| formula | symmetry | system | method | remark | conduction-band effective mass [m₀] |
|---|---|---|---|---|---|
| AlInZn$_{3}$Se$_{6}$ | No. 146 | (0001) in-plane biaxial strain of -1.5% | r2SCAN+D3(BJ) | - | 0.17 |
| ilmenite-type TiZnO$_{3}$ | No. 148 | - | PBEsol | doubtful | 3.26 |
| Ag2SnPbTe4 | Fmm2 | - | r²SCAN | - | 0.73 |
| PbPdHf | No. 216 | - | LDA | - | 0.48 |
| CaSrO$_{2}$ | No. 166 | (0001)-plane biaxial strain: +2%, cell clamped out of plane | r²SCAN | - | 0.55 |
| PbScIO$_{6}$ | No. 149 | - | r2SCAN+rVV10 | - | 0.76 |
| C$_{10}$H$_{8}$As$_{3}$O$_{6}$V | No. 5 | - | HSE06+D3(BJ) | - | 0.96 |
| C$_{20}$H$_{14}$N$_{2}$ | No. 2 | at a pressure of 3 GPa | vdW-DF2 | - | 2.52 |
| MgCaSTe | Amm2 | - | PBEsol | - | 0.21 |
| SiH3BrClF | Pnma | - | vdW-DF-cx | - | 5.49 |
| Ga2Se2Te | I41md | +1.5% biaxial strain in the (001) plane | LDA | - | 0.35 |
| NiPt$_{2}$Ti$_{3}$Si$_{3}$ | No. 44 | - | r²SCAN | - | 1.51 |